DFT results

Cu2SiS3 in Cmc2_1, No. 36, Al substituting for Si by r2SCAN with HSE06 band edges -> (0/-) acceptor level above the valence band 0.12 eV, (0/-) acceptor level below the conduction band 2.27 eV